DFT results

Q: What does r2SCAN+rVV10 give for monoclinic CoNi7SiGe7 [Cm] ((100) biaxial strain, ε = +2.25%)?
A: The calculated energy band gap is 0.0 eV.